HfZr2STe5 in Cm / optB88-vdW (remark: doubtful: it includes the strain energy of another functional's geometry) / energy of formation -1.05 eV per atom
MgPt$_2$Si$_2$ in C2/m, (0 1 0) surface, film thickness 6.8 Å / r2SCAN+SOC / work function 4.67 eV
Y$_4$SnPTe$_2$ in P2/m, substitutional S impurity at the Te site (S$_\text{Te}$) (site 1 of 2), site fraction 1/8 / DFT (r2SCAN) / substitution energy -0.53 eV
CdInPS in R3m, (11-20) surface, 6.2 Å film / DFT (r2SCAN) / ionization potential 5.77 eV
NbMoN$_2$ in Pmma, neutral vacant Nb site (Va$_\text{Nb}$), relative to the pure elements, supercell of 32 atoms / DFT (PBEsol) / defect formation energy 2.81 eV
NiBi$_2$ in Pa-3 / MACE-MPA-0 (machine-learned potential) / energy of formation 0.02 eV per atom
Sc$_3$RhGaAl$_2$Sn$_2$ in Amm2, (0 1 0) surface, film thickness 12.0 Å / SG4 / density of states within about 0.2 eV of the Fermi level 0.502 states/eV per atom
Y$_2$AgZn$_3$Ga$_4$ in P-4m2, substitutional In impurity at the Zn site (In$_\text{Zn}$) (4-fold site), site fraction 1/12 / DFT (LDA) (remark: doubtful: it includes the strain energy of another functional's geometry) / substitution energy 0.05 eV
MgZrPd$_2$, slab cut parallel to the (110) plane, ~9 Å thick, outermost Mg replaced by Sn / MS1 (remark: doubtful) / density of states within about 0.2 eV of the Fermi level 0.690 states/eV per atom
TiRuNiAl in Pmmm, substitutional Au impurity at the Ru site (Au$_\text{Ru}$), site fraction 1/8 / hybrid DFT (HSE06) / density of states within about 0.4 eV of the Fermi level 0.497 states/eV per atom
ZrAuGa in Pnma, (0 0 1) surface, film thickness 11.8 Å / hybrid DFT (HSE06) / work function 4.05 eV
Sc3BiTe2 in I4/mmm, (110) surface, 8.8 Å film / hybrid DFT (HSE06) (remark: doubtful: it includes the strain energy of another functional's geometry) / surface energy 0.37 J/m²